Crystal  Space group  System  Theory  Remark  Highest-frequency Γ mode without LO–TO splitting [cm-1]
ScAuPb  F-43m  -  r2SCAN  without LO-TO splitting  182
orthorhombic NiV5  Cmmm  -  SevenNet-l3i5 (machine-learned potential)  without LO-TO splitting  240
tetragonal ordered Ba0.5Ca0.5InAlTe4  P422  -  PBEsol  without LO-TO splitting  315
TaNbInC  P-6m2  -  PBEsol  without LO-TO splitting  667
Si3GeC6  Cm  +0.75% biaxial strain in the (100) plane  PBEsol  without LO-TO splitting  939
monoclinic ordered InSn0.5Ge0.5Te2  P2/m  -  r2SCAN  without LO-TO splitting  134
MgNa2SiSe4  I-42m  on the lattice of MgAg2SiSe4  PET-OMAD-S (machine-learned potential)  without LO-TO splitting  435
rhombohedral Sb3Te2  R-3m  -  PBEsol  without LO-TO splitting  155